DFT results

transition-state theory on rev-vdW-DF2//r²SCAN+rVV10 run on noncrystalline HfO2 having OH at an areal density of 6.7 per nm², plus the surface species produced by O-H* + Ru(PhEt)(Et-chd) → O-Ru(PhEt)(Et-chd·H)*, reaction Ru(PhEt)(Et-chd·H)* + H2 → RuH(PhEt)* + Et-chd·H2, 10 Pa gas pressure, 1.19 nm² cell (remark: not checked against measurements; a lower path may exist; one patch of a glass that a learned potential made; the precursor's own reaction is doubtful; the saddle may be that of another motion) finished: log10 of the site-normalised net rate (s⁻¹) at 150 °C, parallel reactions not considered = -9.3, log10 of the site-normalised net rate (s⁻¹) at 250 °C, parallel reactions not considered = -6.9, log10 of the site-normalised net rate (s⁻¹) at 350 °C, parallel reactions not considered = -5.3, log10 of the site-normalised net rate (s⁻¹) at 450 °C, parallel reactions not considered = -4.2
transition-state theory on optB88-vdW//r²SCAN+rVV10 run on bare tungsten(110), reaction [C8H17O3P]H* + HfCl4 → [C8H17O3P]HfCl3* + HCl at a full inhibitor layer of octylphosphonic acid (bound by OctPO3H2 → PC8H18O3* + ½ H2; 5.4 per nm²), less one molecule per cell,, 10 Pa gas pressure, 1.48 nm² cell (remark: not checked against measurements; from a constrained structure, not a true saddle; the final products' energy is unknown; the reference layer relaxed to a lower form; the top may be a constrained point on the way into the layer; with estimated vibrations) finished: log10 of the site-normalised net rate (s⁻¹) at 150 °C, parallel reactions not considered = -34.4, log10 of the site-normalised net rate (s⁻¹) at 250 °C, parallel reactions not considered = -28.0, log10 of the site-normalised net rate (s⁻¹) at 350 °C, parallel reactions not considered = -23.6
transition-state theory on r²SCAN+rVV10 run on pristine TiN(100), reaction [C4H10N]* + Mo(CO)6 → [C4H10N]Mo(CO)5* + CO at a full inhibitor layer of butylamine (bound by BuNH2 → C4H10N* + ½ H2; 5.6 per nm²), less one molecule per cell,, 10 Pa gas pressure, 1.78 nm² cell (remark: not checked against measurements; from a constrained structure, not a true saddle; with estimated vibrations) finished: log10 of the site-normalised net rate (s⁻¹) at 150 °C, parallel reactions not considered = -17.0, log10 of the site-normalised net rate (s⁻¹) at 250 °C, parallel reactions not considered = -14.1, log10 of the site-normalised net rate (s⁻¹) at 350 °C, parallel reactions not considered = -12.1
transition-state theory on rev-vdW-DF2//r²SCAN+rVV10 run on bare copper(111), reaction [C8H17S]* + RuO4 → [C8H17S]ORuO3* at a full inhibitor layer of 1-octanethiol (bound by OctSH → C8H17S* + ½ H2; 6.1 per nm²), 10 Pa gas pressure, 1.48 nm² cell (remark: not checked against measurements; from a constrained structure, not a true saddle; the top may be a constrained point on the way into the layer; with estimated vibrations) finished: log10 of the site-normalised net rate (s⁻¹) at 150 °C, parallel reactions not considered = -22.5, log10 of the site-normalised net rate (s⁻¹) at 250 °C, parallel reactions not considered = -18.1, log10 of the site-normalised net rate (s⁻¹) at 350 °C, parallel reactions not considered = -15.0
transition-state theory on r²SCAN+rVV10 run on germanium (100) surface, 2×1 dimer reconstruction, with one hydrogen atom on each dimer atom, reaction Ge-H* + aniline → Ge-NHPh* + H2, 10 Pa gas pressure, 1.28 nm² cell (remark: this method missed its lab check on sticking probabilities; a lower path may exist; with estimated vibrations) finished: log10 of the site-normalised net rate (s⁻¹) at 150 °C, parallel reactions not considered = -20.0, log10 of the site-normalised net rate (s⁻¹) at 250 °C, parallel reactions not considered = -16.3, log10 of the site-normalised net rate (s⁻¹) at 350 °C, parallel reactions not considered = -13.8, log10 of the site-normalised net rate (s⁻¹) at 450 °C, parallel reactions not considered = -11.9
transition-state theory on r²SCAN+rVV10 run on amorphous SiO2 with 4.1×10¹⁴ OH/cm², reaction RuCpEt(CO)2 → Ru(C5H5)Et(CO)* + CO (RuCpEt(CO)2 = dicarbonyl(cyclopentadienyl)(ethyl)ruthenium) at a full inhibitor layer of acetic acid (bound by AcOH + OH* → C2H3O2* + H2O; 3.4 per nm²), less one molecule per cell,, 10 Pa gas pressure, 1.45 nm² cell (remark: not checked against measurements; an unconfirmed saddle; one patch of a glass that a learned potential made; the separated products may be too high; the slab has a lower form; with estimated vibrations) finished: log10 of the site-normalised net rate (s⁻¹) at 150 °C, parallel reactions not considered = -20.5, log10 of the site-normalised net rate (s⁻¹) at 250 °C, parallel reactions not considered = -16.8, log10 of the site-normalised net rate (s⁻¹) at 350 °C, parallel reactions not considered = -14.2
transition-state theory on rev-vdW-DF2//r²SCAN+rVV10 run on bare molybdenum(110), reaction MoCl5 → MoCl4* + Cl* at a full inhibitor layer of hexanethiol (bound by HexSH → C6H13S* + ½ H2; 5.9 per nm²), 10 Pa gas pressure, 1.54 nm² cell (remark: not checked against measurements; each molecule is taken to wait as the bound ion; from a constrained structure, not a true saddle; its electronic state is in doubt; the adsorbed precursor is ionized, so this holds only at about one per cell; the inhibitors move aside, over an unknown barrier; the product can fall back, so it assumes a further step that takes 1 s; the top may be a constrained point on the way into the layer; with estimated vibrations) finished: log10 of the site-normalised net rate (s⁻¹) at 250 °C, parallel reactions not considered = -17.9, log10 of the site-normalised net rate (s⁻¹) at 400 °C, parallel reactions not considered = -14.1, log10 of the site-normalised net rate (s⁻¹) at 550 °C, parallel reactions not considered = -11.7
transition-state theory on optB88-vdW//r²SCAN+rVV10 run on bare ruthenium(0001), reaction [C8H17S]* + HfCp(NMe2)3 → NMe2* + [C8H17S]Hf(C5H5)(NMe2)2 (HfCp(NMe2)3 = (cyclopentadienyl)tris(dimethylamido)hafnium) at a full inhibitor layer of 1-octanethiol (bound by OctSH → C8H17S* + ½ H2; 5.7 per nm²), 10 Pa gas pressure, 1.57 nm² cell (remark: not checked against measurements; from a constrained structure, not a true saddle; the final products' energy is unknown; with estimated vibrations) finished: log10 of the site-normalised net rate (s⁻¹) at 150 °C, parallel reactions not considered = -121.2, log10 of the site-normalised net rate (s⁻¹) at 250 °C, parallel reactions not considered = -99.3, log10 of the site-normalised net rate (s⁻¹) at 350 °C, parallel reactions not considered = -84.5